DFT results

GGA-PBEsol run on single Mn adatom on 1.5% biaxially tensile-strained Ir(111) (remark: the same calculation in r2SCAN+rVV10 missed its lab check on metal adatoms) finished: adsorption energy from the free atom (negative if bound) = -4.288 eV
r2SCAN+rVV10 run on Hf_1 on Pt(100) (remark: this method missed its lab check on metal adatoms) finished: adsorption energy from the free atom (negative if bound) = -9.793 eV
GGA-PBEsol run on Hf_1 on Cu(111) (remark: the same calculation in r2SCAN+rVV10 missed its lab check on metal adatoms) finished: adsorption energy from the free atom (negative if bound) = -4.750 eV
HSE06+D3(BJ)//r2SCAN+rVV10 run on single Zn adatom on Si(100)-(2×1), with one OH and one H on each dimer, and every OH on the same side of the row (remark: the same calculation in r2SCAN+rVV10 missed its lab check on metal adatoms; the adatom is only metastable, as it can react with the surface; D3's coefficients switch near this geometry) finished: adsorption energy from the free atom (negative if bound) = -0.398 eV
RPBE run on Mn_1 on Ag(100) (remark: the same calculation in r2SCAN+rVV10 missed its lab check on metal adatoms) finished: adsorption energy from the free atom (negative if bound) = -1.707 eV
r2SCAN+rVV10 run on single platinum adatom on a bare MgO(100) surface (remark: this method missed its lab check on metal adatoms) finished: adsorption energy from the free atom (negative if bound) = -2.715 eV
GGA-PBEsol run on a single Au adatom on bare InP(110) (remark: the same calculation in r2SCAN+rVV10 missed its lab check on metal adatoms; the program warned about an electronic state) finished: adsorption energy from the free atom (negative if bound) = -2.597 eV